Calculated properties

We ran rev-vdW-DF2 on a nanosheet of arsenic nitride (AsN) (Cmc2_1, orthorhombic) (2-layer slab) and found that its ionization energy is 5.11 eV.
When a neutral fluorine vacancy (VF) in silver subfluoride (Ag2F) (F-rich environment, 27 atoms per supercell) is calculated with r²SCAN, the E_f is 3.28 eV.
We ran LDA on the (11-20) facet of Ga3P2As (P3m1, trigonal) (film thickness 3.9 Å) and found that its E_surf is 0.74 J m⁻².
We ran r²SCAN on As substituting for P (next to 6 Hf and 3 Ru) in HfRuP (P31m) (1 in 9) and found that its density of states within about 0.4 eV of the Fermi energy is 0.458 states/eV per atom.
We ran r2SCAN+D3(BJ) on a sheet of Ga2SeS (Cm) (4 layers) (remark: doubtful) and found that its conduction band minimum below the vacuum level is 3.61 eV.
When a neutral bismuth vacancy (VBi) in bismuth oxyselenide (Bi2O2Se) (I4/mmm, tetragonal) (pure-element reservoirs, 25-atom supercell) is calculated with PBEsol, the E_f is 4.46 eV.
When a neutral cadmium-on-zinc antisite (CdZn) (site 1 of 2) in Mg3CdZn2O6 (P3m1, trigonal) (pure-element reservoirs, 36-atom supercell) is calculated with PBE, the E_f is 1.02 eV.
When a nanosheet of gamma-indium monoselenide (R3m, rhombohedral) (2-layer slab) is calculated with optB88-vdW, the ionization energy is 5.88 eV.
We ran PBE on the (100) facet of LuZrAu4 (C2/m, monoclinic) (film thickness 17.8 Å) and found that its E_surf is 1.36 J m⁻².
We ran PBEsol on a neutral nitrogen vacancy (VN) (next to 6 Nb) in TaNb2N3 (P-6m2, hexagonal) (biaxially strained by +1.5% in the (0001) plane, cell of 24 atoms) and found that its mean radial shift ⟨Δr⟩ of the defect's first neighbours (negative if inward) is 0.017 Å and its maximum host-atom displacement Δr_max is 0.017 Å.
We ran HSE06@PBE on a neutral selenium-on-sulfur antisite (SeS) (site 9 of 9) in ordered HfS1.8Se0.2 (P3m1, trigonal) (45-atom supercell) and found that its calculated largest gap near EF is 1.222 eV and its calculated occupied-unoccupied gap is 1.222 eV.
When the (100) surface of Ti2CoNiSi2 (Pmn21) (3.7 Å film) is calculated with PBE, the E_surf is 2.25 J m⁻².
We ran PET-OMat-S (machine-learned potential) on zirconium substituting for hafnium (ZrHf) in C15 HfZn2 (Fd-3m, cubic) (1 of 8 replaced) and found that its substitution energy E_sub is -0.24 eV.
We ran PBEsol on a neutral boron vacancy (VB) in zinc-blende boron phosphide (F-43m, cubic) (B-rich environment, 32 atoms per supercell) and found that its E_f is 3.90 eV.
When a neutral H vacancy in Ca2AsH (P4/mmm) (32-atom cell, from the pure elements) is calculated with PBEsol, the E_f is 1.36 eV.
When a neutral aluminum-on-silicon antisite (AlSi) in SrAl2Si2 (P-3m1, trigonal) (pure-element reservoirs, 30-atom supercell) is calculated with PET-MAD-S 1.6 (machine-learned potential), the E_f is 1.24 eV.
When Cl substituting for Se (6-fold site) in rhombohedral Bi2Se3 (R-3m) (4.76% Cl) is calculated with PBE+D3(BJ), the calculated occupied-unoccupied gap is 0.000 eV.
We ran PBEsol on sulfur substituting for arsenic (SAs) in GaAlNAs (P3m1, trigonal) (11.1% S doping) and found that its a is 3.526 Å, its lattice constant c is 5.948 Å, its average nearest-neighbor distance at the 4-coordinate dopant site is 2.350 Å and its atomic volume change ΔΩ/Ω0 is -0.265 %.
When a neutral Ti vacancy (next to 6 N) in Ti6CN5 (P-1) (24-atom cell, from the pure elements) is calculated with PBEsol, the E_f is 4.15 eV.
When the (11-20) surface of La2O2Se (P-3m1) (6.1 Å film) is calculated with PBEsol, the ionization energy is 4.00 eV.
We ran PBEsol on the (010) surface of SbPO4 (P21/m) (10.9 Å film) and found that its average nearest-neighbor distance ⟨dNN⟩ is 1.646 Å, its film thickness t from the outermost nuclear positions is 9.526 Å and its shortest nearest-neighbor distance is 1.528 Å.
We ran PBE on the (001) facet of bcc iron (film thickness 15.6 Å) and found that its density of states within about 0.2 eV of the Fermi energy is 1.134 states/eV per atom, its spin polarization near EF is 4.18 % and its highest spin magnetic moment among all atomic sites is 2.951 μB.
We ran PET-MAD-S 1.6 (machine-learned potential) on germanium substituting for silicon (GeSi) in CrB-type calcium monosilicide (1 of 16 replaced) and found that its substitution energy E_sub is -0.29 eV.
When Sn4Ge8SeS3Te8 (P3m1) is calculated with PBE, the conduction-band effective mass is 0.32 m_0.
When K2NiF4 (Fmmm) is calculated with LDA, the highest spin magnetic moment among all atomic sites is 1.510 μB. When K2NiF4 (K2NiF4 type, I4/mmm) is measured, the ordered moment is 2 μB (for Ni).
We ran HSE06@PBE on a nanosheet of BiSbSeSTe and found that its conduction band minimum below the vacuum level is 4.49 eV.
We ran PBE+D3(BJ) on arsenic triiodide (AsI3) (R-3, rhombohedral) and found that its static dielectric constant κ is 19.1. Experimentally, it has a static permittivity of 5.38 (291 K, at 375 MHz).
When a neutral tungsten vacancy (VW) in TaWC (P3m1, trigonal) (pure-element reservoirs, 27-atom supercell) is calculated with PBE (remark: doubtful: it includes the strain energy of another functional's geometry), the E_f is 3.06 eV.
We ran PBEsol on the (010) facet of SrSnS3 (Pnma, orthorhombic) (film thickness 5.8 Å) and found that its ionization energy is 6.14 eV.
When a sheet of HfSn2S5Se is calculated with PBE, the ionization energy is 6.12 eV.
When the (110) facet of 3C-silicon carbide (F-43m, cubic) (7.7 Å thick hydrogen-passivated film) is calculated with PBEsol, the ionization energy is 5.11 eV.
When the (0001) facet of hexagonal chromium disilicide (film thickness 4.2 Å) is calculated with CHGNet 0.3.0 (machine-learned potential), the E_surf is 0.62 J m⁻².